Calculated properties

* Fr2RbLuF6 [Fm-3m], (110) surface, 13.6 Å film: vdW-DF2 ionization potential 6.73 eV
* Li2BaCaP2 [P-3m1], (11-20) surface, 4.4 Å film: PBEsol ionization potential 2.99 eV
* Pd2CoFeP2 [P-4m2], As_P, 1 in 8: PBEsol density of states within about 0.4 eV of the Fermi level 0.665 states/eV per atom
* MnFePdNi [P3m1], (11-20) surface, 6.4 Å film: PBEsol (remark: doubtful) magnetic moment 0.95 μB/atom